Computed values

| compound | space group | case | method | result |
|---|---|---|---|---|
| Si | - | Fe_i–H_i pair, charge +2, spin 3/2, about Cs symmetry, nucleus: Si with 4 Si at 2.34 to 2.36 Å, 4.79 Å from the atom with the most spin, mean of 2 alike | DD-PBE0 on HSE06 geometries | net spin within the atom's Voronoi cell 0.018 electrons |
| monoclinic HfO2 | No. 14 | F_O–N_O pair, charge -1, spin 1/2, on the O site with 4 Hf at a mean 2.20 Å and the O site with 3 Hf at a mean 2.08 Å, about C1 symmetry, nucleus: Hf with 7 O at 2.05 to 2.26 Å, 5.65 Å from the atom with the most spin | DD-PBE0 on HSE06 geometries | net spin within the atom's Voronoi cell 0.011 electrons |
| 4H-SiC | - | B_Si–H_i pair, 4H polytype, charge -1, spin 1/2, on the hexagonal site of Si, about C3v symmetry, nucleus: Si with 4 C at 1.88 to 1.89 Å, 4.77 Å from the atom with the most spin, mean of 3 alike | PBEsol on HSE06 geometries | net spin within the atom's Voronoi cell 0.003 electrons |
| beta-Si3N4 | - | Mg_Si–O_N pair, charge 0, spin 1/2, on the N site with 3 Si at a mean 1.74 Å, about C1 symmetry, nucleus: Si with 4 N at 1.73 to 1.74 Å, 3.34 Å from the atom with the most spin | PBEsol on HSE06 geometries | net spin within the atom's Voronoi cell 0.001 electrons |
| α-quartz SiO2 | No. 154 | Mg_Si–N_O pair, charge +1, spin 1, about C1 symmetry, nucleus: Si with 3 O at 1.59 to 1.60 Å and 1 N at 1.93 Å, 1.93 Å from the atom with the most spin | DFT-HSE06 | net spin within the atom's Voronoi cell 0.038 electrons; s-projected spin magnetization within the atom's PAW sphere 0.004 electrons; site-projected net spin of p character (PAW sphere) 0.007 electrons; atomic d spin population ρ_d (PAW sphere) 0.008 electrons |